Crystal & Space group & System & Functional & Remark & Result \\
\hline
amorphous Ga-Zn oxide (Ga:Zn = 5:1) & - & Ga atom (bonded to 4 O at 1.81 to 1.92 Å), defect-free, quenched sample 3 & r2SCAN with semicore states & such values missed their lab check; a learned potential made the glass & quadrupole coupling C_Q of ⁷¹Ga 21.8 MHz \\
gaseous MoCl5(OSiMe3) & - & name: pentachloro(trimethylsiloxo)molybdenum & PBE0-D3(BJ)//ωB97X-D3(BJ) & not checked against measurements & vertical ionization energy 9.96 eV; vertical electron affinity 4.03 eV; adiabatic electron affinity 4.34 eV; anion vertical detachment energy 4.48 eV \\
non-crystalline In-Ga oxide of metal composition In:Ga = 1:2 & - & In atom (with a share of the trapped electrons; neighbours O at 2.05, 2.16, 2.40 and 2.50 Å; nearest metal In at 2.78 Å; 4.28 Å from the defect) at interstitial H (charge -1; as a hydroxyl; nearest metals Ga at 2.4 Å, Ga at 2.6 Å, In at 2.6 Å, Ga at 2.7 Å and In at 3.0 Å) & r2SCAN & not checked against measurements; a learned potential made the glass; metals trap two of the electrons, and in HSE06 such forms are almost never as stable as charge +1; without the cell's charged background, about 0.2 eV higher per unit of positive charge; with the core hole its sign may differ & initial-state In 1s binding-energy shift (relative to its element's mean in the defect-free film) -0.06 eV; initial-state In 1s binding-energy shift (relative to the same atom without the defect) -0.46 eV \\
zinc-blende SiC (3C, F-43m) with 3.12% S substitution on the C sublattice (1.5×10²¹ dopants/cm³) & - & neutral dopants in a periodic supercell, undoped r2SCAN lattice parameters, without SOC & LAK on r2SCAN geometries & the same calculation in HSE06 missed its lab check & optical effective mass (undoped host with as many electrons in rigid bands) 0.419 m_e; unscreened plasma energy (undoped host with as many electrons in rigid bands) 3.15 eV \\
HfC & No. 225 & Si dissolved, chemical-potential range limited by precipitation of the pure elements or by vacancies forming spontaneously, without other compounds as competing phases & RPBE on r2SCAN geometries & the same calculation in r2SCAN missed its lab check; this route is in doubt & equilibrium activation energy of diffusion by Hf vacancies, from its most stable site (Hf-rich) 12.14 eV; equilibrium activation energy of diffusion by Hf vacancies, from its most stable site (C-rich) 8.78 eV \\
Cl transfer to the surface (Si2Cl6* → SiCl2SiCl3* + Cl*) on the Si-terminated (112) slab of tetragonal MoSi2 with a preadsorbed I layer of 4.8 atoms nm⁻² & - & A = 1.24 nm² & RPBE//rev-vdW-DF2 & the barrier may be too high, as the path starts above the reactants' lowest state; the surface itself rearranges; the layer rearranges into a higher form than its reference, and a lower one may exist; the clean surface's value is doubtful; it binds differently on the clean surface & energy of the transition state less that on the clean surface, both relative to the gas 2.70 eV \\
protonolysis reaction Si(CH3)4(g) + CH3SH(g) → Si(CH3)3(SCH3)(g) + CH4(g) & - & - & PBE0-D3(BJ)//ωB97X-D3(BJ) & - & reaction enthalpy at 298 K -67.3 kJ/mol \\
amorphous InGaZnO_x (In/Ga/Zn molar ratio 2/1/1) & - & O atom (neighbours Ga at 1.94 Å (which has 5 O), Zn at 2.04 Å (4 O), Zn at 2.13 Å (4 O), In at 2.16 Å (4 O); 2.65 Å from the defect) at an O vacancy (charge 0; the missing O was bonded to 3 In and 1 Zn; nearest metals In at 1.8 Å, In at 2.0 Å, Zn at 2.1 Å, In at 2.6 Å and Ga at 3.3 Å), broadening of 1 eV, energy axis shifted so the ZnO peak matches experiment & r2SCAN with a full core hole & not checked against measurements; a learned potential made the glass & peak cross-section of the O K-edge absorption (1st of 4 peaks) 1.03 Mb; peak cross-section of the O K-edge absorption (2nd of 4 peaks) 0.74 Mb; peak cross-section of the O K-edge absorption (3rd of 4 peaks) 0.45 Mb; peak cross-section of the O K-edge absorption (4th of 4 peaks) 0.59 Mb \\
corundum (Al2O3) & - & complex of a La substitutional on Al and a C substitutional on Al, charge -1, C1 symmetry, atom: the defect's C, with 2 O as neighbours & r2SCAN & - & single-atom (Einstein) wavenumber (stiffest axis, with all other atoms held) 914 cm-1; single-atom (Einstein) wavenumber (middle axis, with all other atoms held) 826 cm-1; single-atom (Einstein) wavenumber (softest axis, with all other atoms held) 471 cm-1 \\
low quartz (SiO2) & - & complex of a Cu interstitial defect and a Zr substitutional on Si, charge 0, spin 1/2, about C1 symmetry, nucleus: O with 1 Si at 1.59 Å and 1 Zr at 1.99 Å, 2.69 Å from the atom with the most spin & HSE06 & this charge is never the stable one & isotropic ¹⁷O hyperfine coupling a -27.7 MHz; axial ¹⁷O hyperfine coupling b (A∥ = a + 2b) -12.6 MHz; quadrupole coupling eQVzz/h of ¹⁷O -2.76 MHz; field-gradient asymmetry η 0.38; net spin on the atom (in its Voronoi cell) 0.093 electrons; net s spin on the atom (in its PAW sphere) 0.003 electrons \\
Al2O3 on SiO2 (both amorphous) & - & Si atom (bonded to 4 O at 1.59 to 1.83 Å; 2.3 Å from the defect's centre; 2.2 Å into the amorphous SiO2 from the interface) at an O vacancy (charge +2; 3.1 Å into the amorphous SiO2 from the interface) in a stack & HSE06 ΔSCF & atoms' shifts narrowly missed their lab check; one small model of the interface; atoms move off their sites; the frozen core made Si's shifts 12% too large in test molecules; not converged with the cell's size & core-level Si 2p binding-energy shift (relative to the mean line inside the amorphous SiO2 without the defect) 1.94 eV \\
In_Al defect near the interface between amorphous Al2O3 and the amorphous In3GaZn2O8 beneath it & - & 2.0 Å into the amorphous Al2O3 from interface 2, at a site bonded to 4 O, Fermi level at the VBM of amorphous In3GaZn2O8, against tetragonal In and fcc Al & HSE06 & one site in one model; a hybrid's energy for a metal is a doubtful reference; not checked against measurements & formation energy (charge 0) 4.75 eV \\
bixbyite Y2O3 & - & complex of an O vacancy and a Ca substitutional on Y, charge state 0, total spin 1/2, Y site with CN = 6 (avg. Y–O 2.28 Å), point group ≈ C1 & PBEsol on HSE06 geometries & - & net spin on all the Ca atoms 0.14 electrons; net spin on all the O atoms 0.27 electrons; net spin on all the Y atoms 0.60 electrons \\
dissociation of adsorbed CH3CH2CH2CH2 into CH3CH2CH2CH* and H* on Al-terminated Ni2Al3(10-11) & - & - & harmonic transition-state theory on RPBE//rev-vdW-DF2 & - & log10 of the forward rate constant in s⁻¹ (200 °C) -0.1; log10 of the forward rate constant in s⁻¹ (300 °C) 2.2; log10 of the forward rate constant in s⁻¹ (400 °C) 3.8; log10 of the backward rate constant in s⁻¹ (300 °C, per site at unit coverages) 0.7 \\
Al0.67Sc0.33N in the NaCl (B1) structure containing 4.17% zinc and 4.17% silicon on the metal sites & - & 0 GPa, Al28Sc16Si2Zn2N48 quasirandom supercell, single configuration & r2SCAN+rVV10 & not checked against measurements & lattice constant a 4.218 Å \\
monoclinic HfO2 & No. 14 & complex of a S substitutional on O and a Ca substitutional on Hf, charge +4, at a 3-fold site of O, C1 symmetry, local vibrational mode: the highest of 3, mainly a stretch of O-S & RPBE at r2SCAN's lattice & its lab check passed, but had no case like this; the structure may be metastable in r2SCAN & harmonic wavenumber 866 cm-1 \\
P63mc 4H-SiC with 1.56% substitution of Si by V (7.6×10²⁰ cm⁻³) & - & neutral dopant in a periodic supercell, quasi-cubic site with 4 C neighbors, undoped r2SCAN lattice parameters, Cs site symmetry, without SOC & HSE06 on r2SCAN geometries & not checked against measurements; another form is close in energy, and other methods may prefer it & calculated mean energy of the second-lowest majority-spin V d level in the gap (above the valence band edge) 2.81 eV; calculated bottom of the second-lowest majority-spin V d level in the gap (above the valence band edge) 2.76 eV; calculated top of the second-lowest majority-spin V d level in the gap (above the valence band edge) 2.84 eV; filling of the second-lowest majority-spin V d level in the gap 0.0 %; share on V of the second-lowest majority-spin V d level in the gap 83 % \\
hexagonal La2O3 & - & complex of a N substitutional on O and a Ge substitutional on La, charge 0, at a 4-fold site of O, C1 but nearly Cs symmetry, local vibrational mode: the highest of 2 found about its light atoms, mainly a stretch of Ge-N & r2SCAN & its lab check passed, but had no case like this & harmonic wavenumber 767 cm-1; harmonic wavenumber (¹⁵N in place of ¹⁴N at the defect's N) 745 cm-1 \\
clean β-Ga2O3(010) surface & - & Mo atom (bonded to 2 O and 2 Cl, and to 2 O of the surface) of intact adsorbed MoO2Cl2, surface coverage 0.73 nm⁻² & PBEsol ΔSCF on r2SCAN+rVV10 geometries & not checked against measurements; the surface is metastable, as it has a lower form; at best metastable, as a reacted form is lower; less sure, as electrons probably drifted into a level that the hole pulls down; less sure for a transition metal in a compound & core-level Mo 3d5/2 binding-energy shift (relative to Mo bonded to 2 O and 2 Cl in gaseous MoO2Cl2) -1.37 eV \\
non-crystalline Ga-Zn oxide of metal composition Ga:Zn = 1:2 & - & Ga atom (bonded to 4 O; 3.81 Å from the defect) at an O vacancy (charge +2; the missing O was bonded to 1 Ga and 3 Zn; nearest metals Zn at 2.5 Å, Zn at 2.7 Å, Zn at 2.8 Å, Zn at 2.9 Å and Ga at 3.0 Å) & r2SCAN & such values missed their lab check; a learned potential made the glass; includes a lasting rearrangement of the glass; the sign means little, as η is near 1 & quadrupole coupling C_Q of ⁷¹Ga 11.2 MHz; field-gradient asymmetry η 0.91 \\
amorphous InGaZnO_x (In/Ga/Zn molar ratio 2/3/1) & - & O atom (bonded to 2 In and 2 Ga at 1.94 to 2.33 Å), pristine, quenched model 4 & LAK on r2SCAN geometries & such values missed their lab check; a learned potential made the glass & quadrupole coupling C_Q of ¹⁷O 2.18 MHz \\
the reaction 5 TiF4(g) + 13 SiH3CH3(g) → Ti5Si3(s) + 10 SiH2F2(g) + 3 H2(g) + 13 CH4(g) & - & - & ωB97M-V with measured sublimation enthalpies and rev-vdW-DF2's formation energy of the solid & this method missed its lab check & reaction enthalpy at 298 K -10.19 eV \\
AlH(N(CH3)3) adsorbed on Al/Cu-terminated η2-CuAl(001) (axes b < c < a) & - & - & r2SCAN+rVV10//rev-vdW-DF2 & the same calculation in rev-vdW-DF2 missed its lab check & formation energy (against Al(s), CH4(g), NH3(g) and H2(g)) 1.54 eV \\
non-crystalline InGaZnO4 formed by cooling at 270 kelvin per picosecond & - & O atom (neighbours Ga at 1.78 Å (which has 4 O), Zn at 1.89 Å (4 O), Zn at 1.96 Å (6 O); 3.32 Å from the defect) at an O vacancy (charge +2; the missing O was bonded to 1 Ga and 2 Zn; nearest metals Ga at 2.0 Å, Ga at 3.0 Å, Zn at 3.0 Å, Zn at 3.0 Å and Ga at 3.1 Å), broadening of 1 eV, energy axis shifted so the ZnO peak matches experiment & LAK with a full core hole on r2SCAN geometries & such values missed their lab check; a learned potential made the glass; includes a lasting rearrangement of the glass & onset of the O K-edge absorption (where the cross-section reaches 0.25 Mb) 531.83 eV; centroid of the O K-edge absorption (over 528 to 548 eV) 538.51 eV; peak energy of the O K-edge absorption (1st of 3 peaks) 533.5 eV; peak energy of the O K-edge absorption (2nd of 3 peaks) 536.4 eV; peak energy of the O K-edge absorption (3rd of 3 peaks) 545.9 eV \\
surface reaction CHCHCCHCHCHC_ads → CCHCHCHC_ads + C2H2_ads over Rh(100) & - & - & r2SCAN+rVV10//rev-vdW-DF2 & the same calculation in rev-vdW-DF2 missed its lab check & activation barrier from the adsorbed reactant 1.15 eV \\
SiO2 on Si0.5Ge0.5(001) strained to the silicon lattice & - & Si dangling bond (backed by two Si and one Ge, a centre of the Pb family) with added H near the interface, at a depth of 0.9 Å in the Si0.5Ge0.5 from interface 1 & HSE06 & one site in one model; a lower structure may be missing; this method missed its lab check & binding energy (positive if bound) relative to a free H atom (charge 0 before and after) 3.42 eV; binding energy (positive if bound) relative to a free H atom (Fermi level at the VBM of Si0.5Ge0.5) 3.42 eV; binding energy (positive if bound) relative to a free H atom (Fermi level at mid-gap of Si0.5Ge0.5) 3.36 eV; binding energy (positive if bound) relative to a free H atom (Fermi level at the CBM of Si0.5Ge0.5) 2.99 eV \\
decomposition of surface-bound CH3CH(CH3)OH to surface-bound CH3CH(CH2)OH and H on Mo(110) with 4.5 coadsorbed N(CH3)2 per nm² & - & A = 1.12 nm² & RPBE//rev-vdW-DF2 & the layer rearranges into a higher form than its reference, and a lower one may exist; the reactant is unbound in this method, so this means little & activation barrier from the adsorbed reactant 2.35 eV \\
the gas-phase abstraction Al(C2H5)3 + H → Al(C2H4)(C2H5)2 + H2 & - & - & ωB97X-D3(BJ) & - & reaction entropy at 298 K and 1 bar 11.0 J/(mol K); zero-point contribution to the reaction enthalpy -5.5 kJ/mol \\
gaseous Zn(GeH3)Cl & - & name: chloro(germyl)zinc & binary-encounter-Bethe (BEB) theory on G0W0 levels//ωB97X-D3(BJ) & not checked against measurements & electron-impact ionization rate coefficient (Maxwellian electrons, kT = 2 eV) 2.9e-16 m³/s; electron-impact ionization rate coefficient (Maxwellian electrons, kT = 3 eV) 2.6e-15 m³/s; electron-impact ionization rate coefficient (Maxwellian electrons, kT = 5 eV) 1.7e-14 m³/s; electron-impact ionization rate coefficient (Maxwellian electrons, kT = 10 eV) 8.5e-14 m³/s \\
fluorinated rutile SnO2 (110) facet with 9.3 × 10¹⁴ F atoms/cm² & - & reaction Sn* + 4 F* + 3 Htfac(g) → Sn vacancy + SnF(tfac)3(g) + 3 HF(g) (tfac = trifluoroacetylacetonate) at a top Sn atom (originally bonded to 5 O and 1 F), cell area 1.29 nm² & HSE06-D3(BJ)//r2SCAN+rVV10 & r2SCAN+rVV10 missed its lab check on which materials etch; sensitive to the slab's thickness & overall reaction energy per atom removed 5.47 eV \\
NbN & P-6m2 & Bi migration by the vacancy mechanism, on Nb's site, paired with a vacancy of Nb & optB86b-vdW on r2SCAN geometries & the same calculation in r2SCAN missed its lab check & activation energy of diffusion at a fixed vacancy concentration 2.50 eV \\
metathesis reaction AlF3 + GeH4 → AlHF2 + GeH3F in the gas phase & - & - & collision-limit rate theory on PW6B95-D3(BJ)//ωB97X-D3(BJ) & not checked against measurements; no saddle was found, and the real rate may be far lower & log10 of an upper bound on the rate constant in cm³ molecule⁻¹ s⁻¹ (100 °C, high-pressure limit) -23.5; log10 of an upper bound on the rate constant in cm³ molecule⁻¹ s⁻¹ (200 °C, high-pressure limit) -20.3; log10 of an upper bound on the rate constant in cm³ molecule⁻¹ s⁻¹ (300 °C, high-pressure limit) -18.1; log10 of an upper bound on the rate constant in cm³ molecule⁻¹ s⁻¹ (400 °C, high-pressure limit) -16.6 \\